DFT results

[r²SCAN] AgAs₂CuSr₂ (space group P6̄m2), neutral arsenic-site vacancy (next to 3 Cu), 24-atom supercell: average outward displacement of the defect's nearest neighbors = 0.205 angstrom, max. displacement of host atoms = 0.205 angstrom
[r²SCAN] MgHfO₃ (magnesium hafnate) (space group R3̄), neutral hafnium-on-magnesium antisite, 40-atom supercell: average outward displacement of the defect's nearest neighbors = 0.019 angstrom, max. displacement of host atoms = 0.142 angstrom
[r²SCAN] Pb2Sn2S3Te (space group P-1), neutral Sn vacancy, 32-atom cell: average outward displacement of the defect's nearest neighbors = 0.157 angstrom, max. displacement of host atoms = 0.411 angstrom
[r²SCAN] Mg6Bi2N (space group Fm-3m), neutral Mg-on-Bi antisite, 36-atom cell: average outward displacement of the defect's nearest neighbors = -0.110 angstrom, max. displacement of host atoms = 0.110 angstrom
[r²SCAN] Rh₇V (space group Fm3̄m), neutral rhodium-on-vanadium antisite, 32-atom supercell: average outward displacement of the defect's nearest neighbors = 0.031 angstrom, max. displacement of host atoms = 0.031 angstrom
[r²SCAN] C₂NOZr₄ (space group R3̄m), neutral nitrogen-site vacancy, 32-atom supercell: average outward displacement of the defect's nearest neighbors = 0.053 angstrom, max. displacement of host atoms = 0.056 angstrom
[r²SCAN] MoSiV₂ (space group Ama2), neutral molybdenum-site vacancy, 32-atom supercell: average outward displacement of the defect's nearest neighbors = -0.001 angstrom, max. displacement of host atoms = 0.113 angstrom
[r²SCAN] CN₄NbTi₄ (space group R3m), neutral nitrogen-site vacancy (site 1 of 4), 40-atom supercell: average outward displacement of the defect's nearest neighbors = 0.055 angstrom, max. displacement of host atoms = 0.122 angstrom
[r²SCAN] SnZr₂ (space group I4/mmm), neutral tin-site vacancy, 27-atom supercell: average outward displacement of the defect's nearest neighbors = -0.016 angstrom, max. displacement of host atoms = 0.213 angstrom
[r²SCAN] ordered In₀.₂₅Al₀.₇₅P₀.₇₅As₀.₂₅ (space group R3m), neutral phosphorus-site vacancy (next to 1 Al and 3 In), 32-atom supercell: average outward displacement of the defect's nearest neighbors = -0.175 angstrom, max. displacement of host atoms = 0.298 angstrom
[r²SCAN] CaCu₆Mg₆ (space group C2/m), neutral copper-site vacancy (site 1 of 2), 26-atom supercell: average outward displacement of the defect's nearest neighbors = -0.011 angstrom, max. displacement of host atoms = 0.327 angstrom
[r²SCAN] ordered Cd₀.₄Hg₀.₆Te (space group Cm), neutral cadmium-on-mercury antisite (site 2 of 2), 30-atom supercell: average outward displacement of the defect's nearest neighbors = -0.007 angstrom, max. displacement of host atoms = 0.008 angstrom
[r2SCAN+rVV10] N₂PbTi₄Zn (space group P6̄m2), neutral titanium-site vacancy (site 1 of 2), 32-atom supercell: average outward displacement of the defect's nearest neighbors = 0.097 angstrom, max. displacement of host atoms = 0.098 angstrom
[r²SCAN] Sc3Te4 (space group Cmmm), neutral Te-on-Sc antisite (site 2 of 2), 28-atom cell: average outward displacement of the defect's nearest neighbors = 0.171 angstrom, max. displacement of host atoms = 1.347 angstrom
[r²SCAN] Al₄Co₂PtRu (space group Cmmm), neutral cobalt-site vacancy, 32-atom supercell (remark: doubtful): average outward displacement of the defect's nearest neighbors = -0.047 angstrom, max. displacement of host atoms = 0.052 angstrom
[r²SCAN] BiCdClS₂ (space group C2/m), neutral bismuth-site vacancy, 30-atom supercell: average outward displacement of the defect's nearest neighbors = -0.012 angstrom, max. displacement of host atoms = 0.281 angstrom
[GGA-PBEsol] NpSbTe (space group P4/nmm), neutral tellurium-site vacancy, 24-atom supercell: average outward displacement of the defect's nearest neighbors = 0.040 angstrom, max. displacement of host atoms = 0.072 angstrom
[r²SCAN] CoCuSn₂ (space group P6̄m2), neutral tin-on-copper antisite, 32-atom supercell: average outward displacement of the defect's nearest neighbors = 0.164 angstrom, max. displacement of host atoms = 0.228 angstrom
[r²SCAN] Sc7GaN8 (space group C2/m), neutral N vacancy (site 3 of 4), 32-atom cell: average outward displacement of the defect's nearest neighbors = 0.075 angstrom, max. displacement of host atoms = 0.090 angstrom
[r²SCAN] Ga₃PdSr₂ (space group P6̄m2), neutral gallium-on-palladium antisite, 24-atom supercell: average outward displacement of the defect's nearest neighbors = 0.020 angstrom, max. displacement of host atoms = 0.047 angstrom
[r²SCAN] HfNb4WC4 (space group P-1), neutral C vacancy (next to 1 Hf, 3 Nb and 2 W), 30-atom cell: average outward displacement of the defect's nearest neighbors = 0.032 angstrom, max. displacement of host atoms = 0.094 angstrom
[r²SCAN] In₅PdY₃ (space group P31m), neutral indium-site vacancy (12-fold site), 27-atom supercell: average outward displacement of the defect's nearest neighbors = -0.034 angstrom, max. displacement of host atoms = 0.192 angstrom
[GGA-PBEsol] ordered CdSe₀.₆Te₀.₄ (space group I4̄m2), neutral cadmium-site vacancy (site 1 of 3), 30-atom supercell: average outward displacement of the defect's nearest neighbors = -0.444 angstrom, max. displacement of host atoms = 0.811 angstrom
[r2SCAN+D3(BJ)] ordered Hf₀.₆Zr₀.₄S₁.₈Se₀.₂ (space group P3m1), neutral sulfur-site vacancy (site 8 of 9), 45-atom supercell: average outward displacement of the defect's nearest neighbors = 0.304 angstrom, max. displacement of host atoms = 0.321 angstrom